Relaxed structures from a DFT study of SiHI2 adsorbed on Si-terminated Mo3Si(110) precovered with 14.8 N per nm²

They can include metastable forms and reference structures, such as a clean host or a free molecule. Learned potentials proposed many of the starting structures, and made any amorphous part.

A slab (HI2Mo48N20Si25), relaxed in rev-vdW-DF2 with the first 32 atoms held:
96
Lattice="11.9807 0 0 -3.9936 11.2955 0 0 0 25" pbc="T T F"
Si 5.99 0 6
Si 9.984 1.412 6
Si 1.997 2.824 6
Si 5.99 4.236 6
Si -1.997 5.648 6
Si 1.997 7.06 6
Si 5.99 8.472 6
Si -1.997 9.884 6
Mo 0.499 0.706 6.865
Mo 3.494 0.706 6.865
Mo -0.499 3.53 6.865
Mo 8.486 3.53 6.865
Mo 4.493 6.354 6.865
Mo 7.488 6.354 6.865
Mo 0.499 9.178 6.865
Mo 3.494 9.178 6.865
Mo 7.987 0.706 7.729
Mo 5.99 2.118 7.729
Mo 3.994 3.53 7.729
Mo 1.997 4.942 7.729
Mo 0 6.354 7.729
Mo -1.997 7.766 7.729
Mo 7.987 9.178 7.729
Mo 5.99 10.589 7.729
Mo 1.498 2.118 8.594
Mo 10.483 2.118 8.594
Mo 6.489 4.942 8.594
Mo 9.485 4.942 8.594
Mo 2.496 7.766 8.594
Mo 5.491 7.766 8.594
Mo -1.498 10.589 8.594
Mo 1.498 10.589 8.594
Si 3.984 1.425 9.397
Si 7.978 2.799 9.431
Si 0.017 4.229 9.388
Si 3.986 5.615 9.44
Si 7.97 7.079 9.359
Si -0.011 8.458 9.388
Si 4.035 9.898 9.442
Si 7.925 11.26 9.428
Mo 5.431 3.469 10.314
Mo -2.46 8.963 10.334
Mo 9.463 0.618 10.396
Mo 1.537 6.14 10.423
Mo 2.59 3.576 10.52
Mo -1.391 6.417 10.503
Mo 6.466 0.771 10.559
Mo 6.752 9.073 10.758
Mo 1.941 0.651 10.946
Mo 7.891 5.024 10.982
Mo 3.93 7.775 11.025
Mo 1.948 9.124 10.965
Mo -0.109 2.198 11.08
Mo 9.936 3.569 11.053
Mo 5.962 6.328 11.1
Mo -0.034 10.637 11.074
N 8.09 0.898 11.927
N 0.191 6.238 11.906
N 9.589 5.539 12.034
N 8.406 9.338 12.036
Mo 7.422 2.715 12.244
Mo -0.463 8.154 12.236
Mo 4.238 10.277 12.196
Mo 3.608 5.267 12.33
N 5.211 0.398 12.399
Mo 4.703 2.333 12.365
N 6.036 9.648 12.632
Mo 7.409 11.134 12.593
N 2.956 3.392 12.747
Si -1.993 10.045 12.765
Si 1.805 2.075 12.88
Mo 8.379 7.44 12.888
N 1.366 8.748 13.074
N 1.413 0.326 13.215
N 5.369 6.09 13.178
Si 5.707 7.929 13.233
N 0.346 2.934 13.32
N 9.38 3.183 13.257
Mo 0.632 4.972 13.332
Si 2.576 7.516 13.251
N 4.047 8.412 13.302
Si 10.738 2.17 13.382
Si 2.017 10.434 13.364
Si 6.702 4.967 13.488
N 6.094 3.311 13.57
N -1.795 8.466 13.56
Si 9.532 4.88 13.691
N 2.267 5.929 13.832
N 10.688 0.632 14.079
N 7.192 7.933 14.105
N -0.844 5.226 14.298
N 8.097 5.496 14.313
Si 1.816 10.793 15.694
H 4.539 0.082 16.226
I 7.676 0.966 16.315
I 2.066 8.535 16.681

A slab (HI2Mo48N20Si25), relaxed in rev-vdW-DF2 with the first 32 atoms held:
96
Lattice="11.9807 0 0 -3.9936 11.2955 0 0 0 25" pbc="T T F"
Si 5.99 0 6
Si 9.984 1.412 6
Si 1.997 2.824 6
Si 5.99 4.236 6
Si -1.997 5.648 6
Si 1.997 7.06 6
Si 5.99 8.472 6
Si -1.997 9.884 6
Mo 0.499 0.706 6.865
Mo 3.494 0.706 6.865
Mo -0.499 3.53 6.865
Mo 8.486 3.53 6.865
Mo 4.493 6.354 6.865
Mo 7.488 6.354 6.865
Mo 0.499 9.178 6.865
Mo 3.494 9.178 6.865
Mo 7.987 0.706 7.729
Mo 5.99 2.118 7.729
Mo 3.994 3.53 7.729
Mo 1.997 4.942 7.729
Mo 0 6.354 7.729
Mo -1.997 7.766 7.729
Mo 7.987 9.178 7.729
Mo 5.99 10.589 7.729
Mo 1.498 2.118 8.594
Mo 10.483 2.118 8.594
Mo 6.489 4.942 8.594
Mo 9.485 4.942 8.594
Mo 2.496 7.766 8.594
Mo 5.491 7.766 8.594
Mo -1.498 10.589 8.594
Mo 1.498 10.589 8.594
Si 4.007 1.409 9.399
Si 7.999 2.79 9.436
Si -0.019 4.258 9.355
Si 7.955 7.114 9.38
Si 0.001 8.501 9.38
Si 7.943 11.221 9.415
Si 3.975 5.598 9.456
Si 4.026 9.897 9.452
Mo 5.462 3.459 10.335
Mo 9.463 0.633 10.408
Mo -1.413 6.537 10.447
Mo -2.457 8.998 10.376
Mo 2.647 3.48 10.499
Mo 1.541 6.072 10.475
Mo 6.481 0.778 10.576
Mo 6.714 9.153 10.748
Mo 1.919 0.668 10.948
Mo -0.128 2.132 10.934
Mo 7.912 5.02 10.931
Mo 3.932 7.77 11.048
Mo 1.947 9.122 10.984
Mo 9.98 3.627 11.099
Mo 5.948 6.318 11.076
Mo -0.042 10.656 11.116
N 0.705 4.187 11.214
N 0.14 6.474 11.878
N 8.11 0.905 11.955
N 9.595 5.666 11.982
N 8.367 9.395 12.062
Mo 4.284 10.275 12.215
Mo 7.515 2.743 12.262
Mo 3.633 5.217 12.346
N 5.234 0.405 12.432
Mo 4.809 2.358 12.418
Mo -0.492 8.267 12.416
Mo 8.344 7.407 12.522
Mo 7.399 11.265 12.622
N 3.009 3.293 12.728
N 6.077 9.738 12.706
Si -2.043 10.137 12.815
Si 1.633 2.205 12.93
N 5.348 6.064 13.149
N 1.412 8.781 13.11
N 1.439 0.448 13.223
Si 5.88 7.908 13.18
N 4.149 8.381 13.224
N 9.451 3.359 13.326
Mo 0.617 5.123 13.287
Si 2.641 7.544 13.272
Si 10.889 2.398 13.415
Si 6.725 5.026 13.408
Si 2.068 10.459 13.398
N 6.223 3.347 13.614
Si 9.559 5.081 13.662
N -1.843 8.598 13.663
N 0.462 3.146 13.808
N 2.306 5.956 13.836
N 10.697 0.821 14.058
N 8.081 5.84 14.115
N -0.848 5.497 14.258
Si 1.937 10.803 15.735
I 7.867 0.915 16.282
H 4.703 0.1 16.351
I 2.213 8.518 16.664

A slab (HI2Mo48N20Si25), relaxed in rev-vdW-DF2 with the first 32 atoms held:
96
Lattice="11.9807 0 0 -3.9936 11.2955 0 0 0 25" pbc="T T F"
Si 5.99 0 6
Si 9.984 1.412 6
Si 1.997 2.824 6
Si 5.99 4.236 6
Si -1.997 5.648 6
Si 1.997 7.06 6
Si 5.99 8.472 6
Si -1.997 9.884 6
Mo 0.499 0.706 6.865
Mo 3.494 0.706 6.865
Mo -0.499 3.53 6.865
Mo 8.486 3.53 6.865
Mo 4.493 6.354 6.865
Mo 7.488 6.354 6.865
Mo 0.499 9.178 6.865
Mo 3.494 9.178 6.865
Mo 7.987 0.706 7.729
Mo 5.99 2.118 7.729
Mo 3.994 3.53 7.729
Mo 1.997 4.942 7.729
Mo 0 6.354 7.729
Mo -1.997 7.766 7.729
Mo 7.987 9.178 7.729
Mo 5.99 10.589 7.729
Mo 1.498 2.118 8.594
Mo 10.483 2.118 8.594
Mo 6.489 4.942 8.594
Mo 9.485 4.942 8.594
Mo 2.496 7.766 8.594
Mo 5.491 7.766 8.594
Mo -1.498 10.589 8.594
Mo 1.498 10.589 8.594
Si -0.014 4.261 9.312
Si 3.965 1.414 9.411
Si 8.008 2.811 9.418
Si 3.985 5.642 9.355
Si 7.968 7.077 9.356
Si 0.021 8.419 9.435
Si 7.962 11.22 9.399
Si 4.018 9.888 9.45
Mo 5.52 3.352 10.437
Mo 1.536 6.143 10.393
Mo -2.565 8.951 10.365
Mo 9.347 0.69 10.453
Mo 2.636 3.67 10.456
Mo -1.367 6.395 10.529
Mo 6.585 9.26 10.546
Mo 6.453 0.837 10.581
Mo -0.01 2.099 10.894
Mo 7.999 4.967 10.914
Mo 5.91 6.369 10.927
Mo -0.207 10.492 11.012
Mo 10.017 3.601 11.146
Mo 3.998 7.755 11.109
Mo 2.009 9.246 11.149
Mo 1.917 0.687 11.181
N 4.079 3.624 11.933
N 0.297 6.268 11.937
N 8.017 0.838 12.045
N -0.106 3.625 12.135
N 9.646 5.569 12.124
N 8.077 9.158 12.06
N 1.348 11.237 12.172
Mo -0.48 8.113 12.328
Mo 4.471 10.213 12.335
Mo 7.295 11.16 12.308
Mo 4.104 1.659 12.381
Mo 7.695 2.676 12.497
N 6.881 5.544 12.458
Mo 8.181 7.13 12.573
Mo 4.216 5.357 12.758
Si -2.332 9.799 12.777
Si 2.637 7.479 13.185
N 1.382 8.686 13.23
N 1.199 0.051 13.335
N 9.64 3.198 13.341
N 4.268 8.235 13.278
Si -0.781 2.284 13.371
Mo 0.731 4.836 13.417
Si 2.113 10.334 13.546
N -1.883 8.324 13.566
N 2.444 5.842 13.713
Si 1.852 1.564 13.825
Si 9.708 4.935 13.793
Si 5.817 7.487 13.794
N 6.774 3.252 13.944
N 3.537 1.628 14.105
Si 6.847 4.976 14.115
H 4.434 10.658 14.114
N 0.704 2.703 14.307
N -0.669 5.318 14.373
N 5.353 5.865 14.391
Si 6.051 10.986 14.372
N 8.361 5.698 14.489
I 6.231 8.882 16.057
I 9.524 1.296 16.23

A slab (Mo48N20Si24), relaxed in rev-vdW-DF2 with the first 32 atoms held:
92
Lattice="11.9807 0 0 -3.9936 11.2955 0 0 0 25" pbc="T T F"
Si 5.99 0 6
Si 9.984 1.412 6
Si 1.997 2.824 6
Si 5.99 4.236 6
Si -1.997 5.648 6
Si 1.997 7.06 6
Si 5.99 8.472 6
Si -1.997 9.884 6
Mo 0.499 0.706 6.865
Mo 3.494 0.706 6.865
Mo -0.499 3.53 6.865
Mo 8.486 3.53 6.865
Mo 4.493 6.354 6.865
Mo 7.488 6.354 6.865
Mo 0.499 9.178 6.865
Mo 3.494 9.178 6.865
Mo 7.987 0.706 7.729
Mo 5.99 2.118 7.729
Mo 3.994 3.53 7.729
Mo 1.997 4.942 7.729
Mo 0 6.354 7.729
Mo -1.997 7.766 7.729
Mo 7.987 9.178 7.729
Mo 5.99 10.589 7.729
Mo 1.498 2.118 8.594
Mo 10.483 2.118 8.594
Mo 6.489 4.942 8.594
Mo 9.485 4.942 8.594
Mo 2.496 7.766 8.594
Mo 5.491 7.766 8.594
Mo -1.498 10.589 8.594
Mo 1.498 10.589 8.594
Si 4.004 1.416 9.396
Si 7.996 2.794 9.431
Si -0.016 4.256 9.354
Si 3.972 5.596 9.45
Si 7.95 7.117 9.38
Si 0.005 8.499 9.383
Si 7.944 11.22 9.408
Si 4.015 9.904 9.459
Mo 9.47 0.624 10.402
Mo 5.452 3.465 10.352
Mo -1.414 6.537 10.444
Mo -2.458 8.998 10.374
Mo 2.644 3.485 10.497
Mo 1.532 6.083 10.468
Mo 6.443 0.817 10.616
Mo 6.694 9.166 10.753
Mo 1.898 0.662 10.938
Mo -0.13 2.133 10.934
Mo 7.916 5.024 10.93
Mo 3.937 7.758 11.032
Mo 1.941 9.132 10.999
Mo 9.986 3.633 11.1
Mo 5.946 6.311 11.077
Mo -0.054 10.67 11.111
N 0.696 4.186 11.221
N 8.134 0.926 11.93
N 0.134 6.474 11.878
N 9.595 5.674 11.981
N 8.359 9.4 12.057
Mo 4.297 10.281 12.169
Mo 7.537 2.761 12.257
Mo 3.64 5.206 12.344
Mo -0.497 8.269 12.407
N 5.114 0.455 12.499
Mo 4.845 2.417 12.488
Mo 8.343 7.414 12.52
Mo 7.392 11.269 12.632
N 3.012 3.276 12.744
N 6.073 9.747 12.743
Si -2.056 10.135 12.809
Si 1.623 2.207 12.931
N 1.443 0.452 13.215
N 5.351 6.065 13.15
Si 2.618 7.555 13.191
Si 5.873 7.916 13.17
N 4.139 8.38 13.177
N 1.389 8.812 13.169
N 9.457 3.372 13.327
Mo 0.621 5.128 13.286
Si 2.084 10.475 13.263
Si 10.888 2.405 13.424
Si 6.741 5.046 13.416
N 6.259 3.366 13.643
Si 9.566 5.095 13.663
N -1.849 8.6 13.656
N 0.462 3.153 13.816
N 2.304 5.984 13.815
N 10.686 0.828 14.064
N 8.093 5.862 14.12
N -0.841 5.508 14.258
